Calculated properties

We ran r2SCAN+rVV10 on the reaction MoF6 → MoF5* + F* at a full inhibitor layer of 3-hexyne (bound by hexyne → C6H9* + ½ H2; 3.4 per nm²), less one molecule per cell, on clean W(110) (1.48 nm² surface unit cell) (remark: an unconfirmed saddle) and found that its reacting Mo-F distance at the transition state is 2.06 Å, its reacting Mo-W distance at the transition state is 3.51 Å and its reacting F-W distance at the transition state is 3.36 Å.